Task: estimate the r2SCAN+rVV10 result for the ligand transfer F* + ZrCl4 → Cl* + ZrFCl3, which hands Cl to a top Si atom (originally bonded to 3 O and 1 F) on α-cristobalite SiO2(101) with an F coverage of 4.9 nm⁻² (1.63 nm^2 surface supercell) (remark: this method missed its lab check on barriers; a higher saddle may lie on the way).
Answer: intrinsic activation energy (relative to the adsorbed reactant) 0.98 eV, energy of the transition state relative to the isolated reactants 0.50 eV, activation energy of the reverse reaction, measured from the adsorbed products 0.68 eV and overall activation barrier including product desorption (maximum energy increase from any state to a subsequent one) 0.98 eV

Task: estimate the HSE06-D3(BJ)//r2SCAN+rVV10 with a ωB97M-V cluster correction result for the reaction GeCl2(g) + H* → GeHCl2* (insertion in a surface bond) at a surface Ge atom on H-terminated Ge(111) (periodic surface cell, 1.25 nm²) (remark: not checked against measurements).
Answer: activation barrier from the adsorbed state 1.16 eV, apparent activation energy (TS relative to the separated reactants) 0.67 eV, activation energy of the reverse reaction 1.78 eV and overall energy barrier (largest rise from any state to a later one) 1.16 eV